Relaxed structures from a DFT study of interstitial C near the interface of nitrided SiO2 on the polar faces of 4H-SiC

They can include metastable forms and reference structures, such as a clean host or a free molecule. Learned potentials proposed many of the starting structures, and made any amorphous part.

A periodic cell (C84H3N13O62Si122, charge -2), relaxed in r2SCAN:
284
Lattice="11.0972 0 0 -0.4268 11.089 0 -0.4669 -0.38 26.8402" pbc="T T T"
C 7.996 0.709 0.54
C 2.038 2.067 0.706
C 6.352 6.521 0.744
C 3.298 7.295 0.687
C 0.22 7.954 0.681
C 10.14 2.946 0.791
N 5.418 9.573 0.846
N 5.018 1.393 0.902
C 1.226 5.065 0.855
N 8.385 8.79 0.872
N 2.461 10.258 0.923
N 10.554 10.977 0.885
N 7.107 3.618 0.959
N 4.205 4.294 0.961
N 9.262 5.83 0.99
Si 9.742 1.14 1.312
Si 5.043 7.857 1.273
Si 2.007 8.559 1.331
Si 10.055 9.294 1.294
Si 7.114 10.01 1.255
Si 4.153 10.771 1.349
Si 1.589 0.33 1.361
Si 6.691 1.915 1.351
Si 3.771 2.599 1.363
Si 0.775 3.34 1.427
Si 8.787 4.144 1.433
Si 5.853 4.785 1.438
Si 2.955 5.523 1.429
Si 8.06 7.081 1.402
Si -0.148 6.256 1.466
C 1.59 0.387 3.238
C 9.696 1.138 3.206
C 6.724 1.867 3.232
C 5.016 7.774 3.172
C 2.01 8.506 3.217
C 10.134 9.242 3.195
C 7.143 10.034 3.173
C 4.161 10.752 3.219
C 3.724 2.599 3.251
C 0.757 3.34 3.284
C 8.842 4.094 3.292
C 5.867 4.835 3.297
C 2.894 5.571 3.288
C -0.11 6.292 3.306
C 7.993 7.059 3.269
Si 3.749 9.022 3.834
Si 8.851 10.49 3.849
Si 6.294 0.15 3.872
Si 3.301 0.875 3.89
Si 0.313 1.611 3.89
Si 8.421 2.358 3.891
Si 5.437 3.097 3.904
Si 2.464 3.836 3.919
Si 10.559 4.566 3.926
Si 7.567 5.334 3.928
Si 4.594 6.073 3.91
Si 1.599 6.792 3.911
Si 9.701 7.542 3.907
Si 6.715 8.301 3.863
Si 0.728 9.746 3.868
C 3.781 9.03 5.694
C 0.728 9.739 5.747
C 8.852 10.479 5.747
C 6.302 0.153 5.76
C 3.303 0.877 5.777
C 0.313 1.612 5.773
C 8.428 2.351 5.775
C 5.442 3.098 5.786
C 2.456 3.843 5.792
C 10.556 4.57 5.795
C 7.566 5.325 5.803
C 4.589 6.074 5.79
C 1.588 6.8 5.789
C 9.693 7.535 5.783
C 6.715 8.284 5.763
Si 2.084 8.547 6.341
Si 1.592 0.362 6.401
Si 9.706 1.106 6.401
Si 6.724 1.866 6.418
Si 3.733 2.606 6.417
Si 0.745 3.342 6.42
Si 8.842 4.081 6.413
Si 5.855 4.832 6.433
Si 2.879 5.582 6.426
Si -0.131 6.309 6.423
Si 7.989 7.051 6.432
Si 5.011 7.795 6.436
Si 10.128 9.246 6.422
Si 7.14 10.003 6.406
Si 4.172 10.743 6.407
C 2.456 8.702 8.07
C 1.586 0.361 8.272
C 9.707 1.088 8.278
C 6.733 1.88 8.302
C 3.736 2.614 8.29
C 0.739 3.35 8.296
C 8.81 4.052 8.279
C 5.85 4.82 8.316
C 2.872 5.576 8.284
C -0.23 6.235 8.275
C 7.991 7.027 8.321
C 5.067 7.763 8.318
C 10.05 9.247 8.304
C 7.117 10.006 8.294
C 4.23 10.816 8.29
Si 7.995 0.628 8.935
Si 5.035 1.401 8.938
Si 2.03 2.081 8.889
Si 10.101 2.825 8.873
Si 7.128 3.586 8.941
Si 4.133 4.344 8.947
Si 1.155 5.146 8.911
Si 9.227 5.746 8.94
Si 8.364 8.777 8.946
Si 5.42 9.5 8.943
Si 2.527 10.301 8.9
Si -0.528 10.94 8.949
Si 6.292 6.546 8.955
Si 3.29 7.299 8.967
Si -0.038 7.889 9.127
C 1.625 8.218 9.201
C 10.085 2.824 10.726
C 7.987 0.629 10.838
C 5.002 1.372 10.835
C 2.034 2.073 10.751
C 7.127 3.581 10.838
C 1.153 5.122 10.778
C 8.363 8.781 10.848
C 2.459 10.287 10.826
C -0.114 -0.127 10.858
C 4.142 4.317 10.858
C 9.238 5.752 10.851
C 6.291 6.531 10.854
C 3.377 7.228 10.897
C 5.404 9.487 10.855
C 0.049 7.94 11.038
Si 1.917 8.457 11.085
Si 0.733 3.343 11.163
Si 9.713 1.128 11.444
Si 6.694 1.865 11.448
Si 8.847 4.036 11.45
Si 1.603 0.375 11.487
Si 3.701 2.594 11.457
Si 5.857 4.817 11.48
Si 2.858 5.557 11.496
Si 7.986 7.033 11.45
Si 5.006 7.742 11.521
Si 7.091 9.999 11.467
Si 4.132 10.729 11.464
Si -0.179 6.226 11.572
Si 10.045 9.274 11.553
C 0.724 3.32 12.892
C 6.673 1.873 13.325
C 7.993 7.051 13.325
C 1.94 8.469 13.344
C 9.715 1.162 13.354
C 3.68 2.6 13.376
C 8.889 4.033 13.376
C 5.896 4.825 13.406
C 2.821 5.494 13.446
C 4.976 7.725 13.446
C 7.098 10.009 13.365
C 4.126 10.705 13.36
C 1.585 0.399 13.489
C -0.151 6.207 13.514
C 10.075 9.321 13.452
Si 0.36 1.816 13.903
Si 8.394 2.349 13.935
Si 2.208 3.73 13.898
Si -0.382 4.355 13.941
Si 7.656 5.322 13.936
Si 3.635 8.963 13.898
Si 6.233 0.146 13.955
Si 3.32 0.872 14.001
Si 5.409 3.12 13.987
Si 9.67 7.572 13.98
Si 6.691 8.263 13.997
Si 0.724 9.712 14.05
Si 8.787 10.554 13.982
Si 4.544 5.969 14.058
Si 1.563 6.752 14.061
C 0.733 3.261 15.215
H 6.738 8.262 15.48
O 3.493 8.947 15.549
O 3.613 0.967 15.64
O 8.366 2.198 15.584
O 7.949 5.439 15.562
O 8.526 10.746 15.622
N 6.278 0.408 15.711
O 4.559 5.69 15.714
N 9.502 7.762 15.703
N 5.356 3.099 15.762
N 0.728 9.433 15.837
N 1.632 6.793 15.875
Si 7.894 0.764 16.204
Si 5.031 1.46 16.292
H 0.723 3.224 16.305
Si 2.134 8.442 16.268
Si 8.991 6.304 16.446
Si 5.002 4.494 16.729
O 10.359 5.43 16.74
Si -0.614 8.765 16.709
Si 0.618 6.258 17.176
O 6.112 5.152 17.739
O 7.897 0.888 17.791
O 3.903 3.939 17.843
O 8.23 6.743 17.781
O 0.027 7.676 17.754
O 2.587 8.445 17.814
O 9.751 9.673 17.848
O 4.883 1.512 17.919
Si 6.872 6.331 18.529
O 1.169 5.655 18.615
O 5.962 7.665 18.702
O 0.283 0.645 18.831
Si 3.989 2.596 18.752
O 2.505 2.004 18.997
Si 10.007 10.466 19.218
Si 7.619 0.389 19.283
Si 2.468 8.859 19.346
O 6.035 10.334 19.343
O 2.083 10.431 19.405
Si 1.719 0.744 19.579
Si 5.535 8.829 19.743
O 9.008 -0.223 19.802
O 7.423 5.801 19.954
Si 0.683 6.386 20.012
O 3.946 8.772 19.993
O 10.139 6.218 20.12
O 1.436 7.845 20.099
O 7.401 1.732 20.157
O 4.633 2.812 20.217
O -0.385 9.805 20.566
Si 8.803 5.523 20.751
O 8.927 3.892 20.876
O 1.397 0.871 21.18
O 6.217 8.439 21.153
Si 7.918 2.708 21.35
O 1.188 5.661 21.383
Si 5.128 2.614 21.735
Si 0.203 10.669 21.829
O 6.548 3.382 21.919
O 5.438 1.071 22.149
O 8.579 6.144 22.218
O 7.589 10.424 22.158
O 8.657 1.832 22.501
Si 6.601 9.203 22.506
O 3.98 3.115 22.741
O 10.519 0.027 22.783
O 1.265 9.906 22.791
Si 8.965 0.322 23.005
Si 1.291 5.789 22.984
O 5.309 9.811 23.256
O 2.345 6.929 23.431
Si 5.283 0.243 23.533
O 1.834 4.379 23.533
Si 7.734 6.611 23.491
O 7.34 8.165 23.455
O 6.401 5.705 23.652
O -0.099 6.131 23.724
O 3.72 0.232 23.86
Si 3.183 3.664 24.026
Si 2.038 10.362 24.15
O 8.613 0.002 24.568
O 4.593 7.318 24.663
O 6.145 0.877 24.768
O 4.203 4.682 24.759
Si 5.301 5.863 24.818
O 8.64 6.533 24.805
Si 2.997 7.525 24.778
O 2.583 9.063 24.913
O 1.507 0.137 25.111
O 2.647 2.535 25.05
Si 10.132 6.051 25.094
O -0.049 2.159 25.197
O 8.281 2.364 25.334
O 9.988 4.465 25.44
Si 7.604 0.867 25.52
Si 1.427 1.656 25.681
Si 9.741 2.91 25.82
O 2.54 6.703 26.104
O -0.279 7.15 26.105
O 6.136 5.867 26.19
H 0.807 4.69 26.606

A periodic cell (C84H3N13O62Si122, charge -1, net moment 1 μB), relaxed in r2SCAN:
284
Lattice="11.0972 0 0 -0.4268 11.089 0 -0.4669 -0.38 26.8402" pbc="T T T"
C 7.97 0.713 0.538
C 2.014 2.076 0.701
C 3.273 7.3 0.693
C 0.194 7.962 0.679
C 10.116 2.953 0.788
C 6.326 6.526 0.753
N 4.99 1.389 0.916
C 1.202 5.074 0.856
N 8.353 8.796 0.872
N 5.387 9.576 0.858
N 2.432 10.263 0.931
N 10.526 10.986 0.881
N 7.081 3.619 0.964
N 4.18 4.297 0.966
N 9.237 5.838 0.999
Si 1.56 0.342 1.348
Si 9.713 1.148 1.303
Si 6.665 1.914 1.349
Si 5.013 7.863 1.282
Si 1.978 8.565 1.331
Si 10.024 9.302 1.283
Si 7.085 10.017 1.251
Si 3.744 2.601 1.361
Si 0.75 3.349 1.419
Si 8.763 4.149 1.429
Si 5.829 4.787 1.436
Si 2.931 5.527 1.427
Si 8.034 7.088 1.403
Si 4.121 10.769 1.359
Si -0.172 6.266 1.464
C 1.558 0.404 3.226
C 9.664 1.15 3.202
C 6.694 1.867 3.236
C 4.98 7.781 3.194
C 1.973 8.514 3.225
C 10.098 9.255 3.186
C 7.107 10.04 3.176
C 4.123 10.743 3.242
C 3.698 2.603 3.253
C 0.731 3.353 3.282
C 8.818 4.102 3.292
C 5.844 4.838 3.298
C 2.871 5.575 3.291
C -0.132 6.304 3.311
C 7.967 7.069 3.274
Si 0.687 9.77 3.844
Si 8.813 10.504 3.839
Si 6.257 0.151 3.877
Si 3.267 0.879 3.886
Si 0.279 1.627 3.877
Si 8.39 2.368 3.887
Si 5.411 3.099 3.899
Si 2.439 3.84 3.914
Si 10.534 4.579 3.922
Si 7.545 5.34 3.923
Si 4.572 6.071 3.908
Si 1.581 6.798 3.91
Si 9.678 7.556 3.902
Si 6.685 8.308 3.862
Si 3.698 9.014 3.863
C 0.67 9.788 5.713
C 8.799 10.504 5.74
C 6.25 0.145 5.774
C 3.267 0.877 5.775
C 0.271 1.642 5.762
C 8.391 2.368 5.777
C 5.418 3.098 5.785
C 2.437 3.843 5.793
C 10.538 4.593 5.796
C 7.55 5.335 5.801
C 4.579 6.061 5.791
C 1.588 6.803 5.801
C 9.681 7.557 5.785
C 6.682 8.289 5.768
C 3.699 9.002 5.769
Si 1.948 8.572 6.348
Si 1.545 0.407 6.385
Si 9.666 1.13 6.39
Si 6.69 1.863 6.415
Si 3.714 2.598 6.41
Si 0.722 3.363 6.414
Si 8.827 4.098 6.409
Si 5.85 4.823 6.429
Si 2.884 5.566 6.429
Si -0.129 6.328 6.416
Si 7.978 7.06 6.42
Si 4.987 7.773 6.429
Si 10.079 9.29 6.401
Si 7.098 10.008 6.41
Si 4.116 10.727 6.412
C 1.675 8.834 8.136
C 1.519 0.482 8.256
C 9.659 1.131 8.268
C 6.694 1.854 8.303
C 3.737 2.56 8.284
C 0.728 3.394 8.292
C 8.834 4.099 8.279
C 5.87 4.798 8.318
C 2.937 5.46 8.297
C -0.108 6.345 8.286
C 8.019 7.04 8.309
C 5.085 7.72 8.311
C 10.001 9.316 8.287
C 7.067 9.998 8.303
C 4.103 10.698 8.302
Si -0.153 -0.075 8.927
Si 7.966 0.624 8.934
Si 4.991 1.329 8.94
Si 2.011 2.135 8.889
Si 10.097 2.856 8.871
Si 7.146 3.576 8.942
Si 1.196 5.139 8.916
Si 9.301 5.811 8.938
Si 0.168 8.094 8.945
Si 8.355 8.791 8.944
Si 2.349 10.364 8.938
Si 4.178 4.244 8.959
Si 6.349 6.515 8.957
Si 5.377 9.459 8.966
Si 3.585 6.985 9.144
C 2.328 8.158 9.201
C 10.1 2.835 10.722
C -0.118 -0.094 10.838
C 7.987 0.619 10.833
C 5.006 1.331 10.833
C 2.043 2.079 10.751
C 7.159 3.573 10.837
C 1.203 5.117 10.779
C 9.301 5.785 10.839
C 8.397 8.776 10.839
C 2.41 10.289 10.847
C 4.183 4.256 10.872
C 6.343 6.508 10.856
C 0.206 8.026 10.856
C 5.402 9.445 10.868
C 3.473 7.08 11.04
Si 2.055 8.422 11.147
Si 0.745 3.345 11.169
Si 9.709 1.14 11.438
Si 6.704 1.853 11.445
Si 8.881 4.056 11.444
Si 1.582 0.399 11.511
Si 3.717 2.554 11.473
Si 5.89 4.793 11.492
Si -0.1 6.289 11.495
Si 8.03 7.034 11.451
Si 10.105 9.284 11.489
Si 7.108 9.985 11.464
Si 4.125 10.701 11.462
Si 2.899 5.452 11.579
Si 5.076 7.698 11.584
C 0.747 3.318 12.896
C 9.727 1.164 13.339
C 6.688 1.867 13.318
C 8.022 7.048 13.321
C 1.988 8.454 13.308
C 3.696 2.579 13.387
C 8.913 4.04 13.366
C 5.919 4.813 13.412
C 10.114 9.308 13.396
C 7.119 10 13.356
C 4.138 10.691 13.354
C 1.59 0.403 13.498
C 2.845 5.448 13.499
C -0.11 6.242 13.452
C 5.023 7.711 13.489
Si 6.253 0.14 13.95
Si 0.359 1.82 13.909
Si 8.41 2.35 13.928
Si 2.22 3.702 13.934
Si -0.361 4.374 13.914
Si 7.678 5.32 13.937
Si 3.674 8.953 13.907
Si 3.335 0.857 14.012
Si 5.427 3.107 13.997
Si 9.701 7.573 13.962
Si 6.737 8.26 14.021
Si 0.75 9.703 14.03
Si 8.815 10.547 13.954
Si 4.576 5.95 14.089
Si 1.594 6.739 14.062
C 0.727 3.266 15.219
H 6.807 8.273 15.5
O 3.5 8.94 15.546
O 3.636 0.944 15.646
O 8.385 2.189 15.572
O 7.965 5.441 15.557
O 8.56 10.739 15.594
N 6.301 0.394 15.701
O 4.597 5.68 15.736
N 9.526 7.765 15.679
N 5.377 3.084 15.766
N 0.75 9.421 15.807
N 1.648 6.791 15.866
Si 7.923 0.75 16.194
Si 5.054 1.444 16.3
H 0.699 3.233 16.308
Si 2.147 8.436 16.275
Si 9.005 6.314 16.439
Si 5.034 4.477 16.747
O 10.373 5.438 16.722
Si -0.597 8.771 16.693
Si 0.631 6.258 17.174
O 6.148 5.135 17.746
O 0.043 7.683 17.735
O 7.921 0.872 17.777
O 3.926 3.926 17.845
O 8.239 6.762 17.766
O 2.597 8.441 17.814
O 9.776 9.685 17.826
O 4.901 1.5 17.923
Si 6.888 6.336 18.527
O 1.174 5.657 18.611
O 5.963 7.661 18.689
O 0.282 0.652 18.834
Si 4 2.582 18.757
O 2.514 1.995 18.987
Si 10.014 10.464 19.212
Si 7.627 0.379 19.274
Si 2.473 8.858 19.348
O 6.035 10.333 19.322
O 2.081 10.428 19.392
Si 1.721 0.742 19.578
Si 5.54 8.828 19.731
O 9.006 -0.253 19.791
O 7.44 5.818 19.951
Si 0.69 6.383 20.015
O 3.952 8.773 19.989
O 7.416 1.726 20.144
O 10.147 6.22 20.121
O 1.44 7.842 20.094
O 4.634 2.805 20.221
O -0.378 9.801 20.558
Si 8.813 5.522 20.753
O 8.932 3.891 20.864
O 6.226 8.442 21.139
O 1.405 0.864 21.18
Si 7.925 2.706 21.34
O 1.194 5.66 21.385
Si 5.132 2.615 21.739
Si 0.202 10.665 21.826
O 6.554 3.38 21.909
O 5.436 1.07 22.148
O 8.579 6.131 22.225
O 7.579 10.432 22.157
O 8.661 1.836 22.497
Si 6.596 9.205 22.496
O 3.99 3.121 22.75
O 10.515 0.023 22.776
O 1.256 9.899 22.794
Si 8.963 0.324 23.001
Si 1.29 5.79 22.987
O 5.299 9.805 23.245
O 2.339 6.933 23.438
O 7.336 8.166 23.444
Si 5.272 0.235 23.526
O 1.833 4.381 23.536
Si 7.727 6.612 23.488
O 6.392 5.711 23.66
O -0.102 6.13 23.726
O 3.71 0.229 23.856
Si 3.183 3.667 24.029
Si 2.027 10.363 24.151
O 8.609 0.01 24.567
O 4.582 7.325 24.679
O 6.129 0.868 24.767
O 4.195 4.688 24.772
Si 5.291 5.871 24.823
O 8.63 6.543 24.806
Si 2.985 7.532 24.785
O 2.568 9.068 24.927
O 1.495 0.142 25.11
O 2.64 2.539 25.053
Si 10.121 6.057 25.089
O -0.066 2.167 25.194
O 8.258 2.37 25.335
O 9.969 4.474 25.446
Si 7.589 0.869 25.51
Si 1.412 1.664 25.67
Si 9.721 2.917 25.812
O 2.523 6.709 26.112
O -0.292 7.154 26.107
O 6.121 5.876 26.201
H 0.784 4.703 26.607

A periodic cell (C84H3N13O62Si122, charge -1, net moment 1 μB), relaxed in r2SCAN:
284
Lattice="11.0972 0 0 -0.4268 11.089 0 -0.4669 -0.38 26.8402" pbc="T T T"
C 7.998 0.714 0.54
C 2.04 2.072 0.706
C 6.357 6.524 0.741
C 3.301 7.299 0.685
C 0.223 7.959 0.681
C 10.143 2.95 0.792
N 5.421 9.578 0.847
N 5.021 1.399 0.902
C 1.229 5.07 0.859
N 8.388 8.795 0.873
N 2.464 10.263 0.925
N 10.556 10.981 0.887
N 7.111 3.623 0.962
N 4.207 4.3 0.965
N 9.267 5.835 0.997
Si 7.118 10.016 1.25
Si 9.743 1.145 1.308
Si 6.694 1.919 1.346
Si 5.047 7.861 1.264
Si 2.009 8.563 1.326
Si 10.058 9.298 1.29
Si 4.156 10.777 1.342
Si 1.591 0.336 1.355
Si 3.773 2.604 1.358
Si 0.777 3.345 1.424
Si 8.791 4.148 1.431
Si 5.857 4.79 1.435
Si 2.958 5.529 1.428
Si 8.064 7.086 1.399
Si -0.143 6.262 1.467
C 1.592 0.393 3.237
C 9.698 1.143 3.207
C 6.726 1.872 3.231
C 5.021 7.777 3.168
C 2.013 8.512 3.218
C 10.137 9.247 3.196
C 7.146 10.038 3.174
C 4.164 10.758 3.217
C 3.726 2.605 3.251
C 0.759 3.346 3.286
C 8.847 4.099 3.294
C 5.87 4.84 3.297
C 2.896 5.577 3.292
C -0.104 6.299 3.313
C 7.997 7.064 3.271
Si 3.756 9.027 3.821
Si 8.853 10.495 3.845
Si 6.297 0.155 3.865
Si 3.303 0.88 3.882
Si 0.314 1.617 3.885
Si 8.423 2.363 3.887
Si 5.44 3.101 3.898
Si 2.466 3.842 3.915
Si 10.562 4.572 3.926
Si 7.571 5.338 3.924
Si 4.598 6.077 3.905
Si 1.604 6.8 3.913
Si 9.704 7.548 3.905
Si 6.718 8.305 3.857
Si 0.729 9.754 3.859
C 3.791 9.036 5.686
C 0.728 9.751 5.745
C 6.306 0.157 5.758
C 3.304 0.882 5.775
C 0.313 1.62 5.773
C 8.43 2.357 5.776
C 5.444 3.102 5.785
C 2.457 3.849 5.793
C 10.561 4.58 5.8
C 7.569 5.329 5.803
C 4.594 6.076 5.789
C 1.598 6.818 5.805
C 9.697 7.542 5.788
C 6.718 8.287 5.763
C 8.853 10.484 5.75
Si 2.093 8.574 6.312
Si 1.59 0.375 6.392
Si 9.705 1.112 6.396
Si 6.725 1.87 6.411
Si 3.735 2.61 6.41
Si 0.747 3.349 6.417
Si 8.844 4.085 6.409
Si 5.859 4.833 6.427
Si 2.889 5.584 6.426
Si -0.127 6.318 6.426
Si 7.991 7.053 6.427
Si 5.017 7.794 6.429
Si 10.13 9.252 6.417
Si 7.141 10.005 6.4
Si 4.177 10.749 6.39
C 2.448 8.712 8.066
C 1.58 0.372 8.272
C 9.701 1.095 8.277
C 6.726 1.873 8.3
C 3.737 2.607 8.287
C 0.739 3.354 8.297
C 8.806 4.05 8.279
C 5.855 4.815 8.315
C 2.891 5.561 8.288
C -0.236 6.229 8.289
C 7.992 7.028 8.322
C 5.065 7.754 8.319
C 10.048 9.261 8.312
C 7.112 10.006 8.293
C 4.221 10.8 8.283
Si 7.99 0.628 8.933
Si 5.029 1.395 8.931
Si 2.029 2.089 8.885
Si 10.099 2.83 8.871
Si 7.126 3.58 8.938
Si 4.142 4.331 8.942
Si 1.163 5.141 8.908
Si 9.219 5.74 8.941
Si 8.356 8.779 8.944
Si 5.419 9.489 8.939
Si 2.524 10.325 8.89
Si -0.541 10.959 8.947
Si 6.294 6.538 8.953
Si 3.306 7.284 8.982
C 1.619 8.025 9.003
Si -0.074 7.897 9.128
C 2.033 2.062 10.749
C 10.081 2.825 10.725
C 7.98 0.626 10.837
C 4.985 1.355 10.83
C 7.123 3.577 10.838
C 1.155 5.118 10.775
C 8.368 8.775 10.848
C 2.416 10.217 10.813
C -0.126 -0.122 10.856
C 4.141 4.311 10.857
C 9.239 5.76 10.853
C 6.282 6.526 10.854
C 3.348 7.24 10.913
C 5.401 9.477 10.851
C 0.103 7.966 11.021
Si 0.728 3.336 11.161
Si 9.701 1.132 11.445
Si 6.685 1.858 11.447
Si 1.939 8.44 11.356
Si 4.12 10.708 11.45
Si 1.585 0.37 11.483
Si 3.697 2.588 11.458
Si 8.844 4.037 11.452
Si 5.856 4.81 11.483
Si 2.855 5.54 11.499
Si 7.979 7.031 11.454
Si 5.005 7.737 11.525
Si 7.091 9.996 11.466
Si -0.172 6.229 11.561
Si 10.045 9.28 11.55
C 0.722 3.318 12.89
C 6.667 1.871 13.321
C 7.989 7.049 13.325
C 1.944 8.47 13.334
C 4.116 10.701 13.347
C 9.71 1.161 13.353
C 3.676 2.597 13.374
C 8.886 4.032 13.376
C 5.894 4.821 13.407
C 2.819 5.488 13.448
C 4.975 7.72 13.449
C 10.074 9.319 13.446
C 7.093 10.006 13.361
C 1.581 0.398 13.484
C -0.151 6.213 13.504
Si 0.351 1.817 13.902
Si 8.388 2.347 13.938
Si 2.204 3.722 13.901
Si -0.387 4.353 13.937
Si 7.652 5.319 13.94
Si 3.655 8.967 13.909
Si 6.23 0.147 13.952
Si 3.316 0.872 14.001
Si 5.406 3.117 13.993
Si 9.664 7.571 13.984
Si 6.692 8.261 14.002
Si 8.78 10.554 13.982
Si 4.545 5.961 14.067
Si 1.559 6.727 14.079
Si 0.708 9.725 14.062
C 0.728 3.261 15.213
H 6.734 8.263 15.484
O 3.469 8.945 15.542
O 3.611 0.959 15.635
O 8.358 2.191 15.583
O 7.947 5.438 15.562
O 8.521 10.741 15.618
N 6.27 0.402 15.704
O 4.555 5.684 15.717
N 9.496 7.763 15.7
N 5.352 3.096 15.762
N 0.727 9.424 15.827
N 1.631 6.795 15.873
Si 7.887 0.757 16.208
Si 5.026 1.456 16.296
H 0.716 3.225 16.303
Si 2.126 8.441 16.291
Si 8.985 6.304 16.451
Si 5.003 4.49 16.738
O 10.358 5.433 16.73
Si -0.623 8.767 16.709
Si 0.614 6.255 17.183
O 6.116 5.154 17.735
O 0.032 7.681 17.744
O 7.884 0.879 17.79
O 3.904 3.934 17.844
O 8.225 6.749 17.78
O 2.592 8.445 17.823
O 9.755 9.681 17.843
O 4.877 1.507 17.918
Si 6.87 6.332 18.537
O 1.169 5.656 18.614
O 5.957 7.664 18.706
O 0.283 0.646 18.831
Si 3.987 2.592 18.759
O 2.503 2.003 18.995
Si 10.007 10.468 19.222
Si 7.614 0.385 19.29
O 6.028 10.332 19.346
Si 2.468 8.86 19.361
O 2.081 10.43 19.403
Si 1.717 0.744 19.583
O 9.004 -0.231 19.797
Si 5.534 8.827 19.753
O 7.426 5.799 19.955
Si 0.684 6.38 20.021
O 3.944 8.769 20.003
O 10.141 6.213 20.116
O 1.431 7.842 20.098
O 7.404 1.732 20.156
O 4.635 2.809 20.218
O -0.383 9.806 20.566
Si 8.807 5.519 20.755
O 8.93 3.89 20.875
O 1.397 0.87 21.182
O 6.22 8.436 21.158
Si 7.92 2.708 21.352
O 1.193 5.656 21.387
Si 5.131 2.615 21.739
Si 0.204 10.668 21.834
O 6.55 3.384 21.918
O 5.44 1.071 22.151
O 8.585 6.145 22.22
O 7.589 10.425 22.157
O 8.659 1.832 22.502
Si 6.604 9.204 22.511
O 3.982 3.119 22.743
O 10.52 0.025 22.785
O 1.267 9.905 22.793
Si 8.966 0.322 23.005
Si 1.297 5.788 22.989
O 5.311 9.811 23.26
O 2.354 6.927 23.431
Si 5.284 0.243 23.535
O 1.836 4.38 23.541
Si 7.738 6.613 23.493
O 7.346 8.168 23.459
O 6.404 5.709 23.652
O -0.093 6.136 23.726
O 3.721 0.231 23.862
Si 3.188 3.665 24.03
Si 2.04 10.361 24.152
O 8.614 0.004 24.569
O 4.598 7.319 24.677
O 6.145 0.879 24.771
O 4.208 4.683 24.764
Si 5.306 5.864 24.819
O 8.643 6.533 24.808
Si 3 7.526 24.78
O 2.583 9.062 24.918
O 1.509 0.136 25.115
O 2.654 2.536 25.055
Si 10.136 6.055 25.093
O -0.046 2.161 25.197
O 8.282 2.368 25.337
O 9.994 4.47 25.446
Si 7.606 0.871 25.515
Si 1.43 1.658 25.677
Si 9.744 2.914 25.817
O 2.538 6.704 26.106
O -0.277 7.153 26.108
O 6.145 5.863 26.191
H 0.809 4.697 26.609
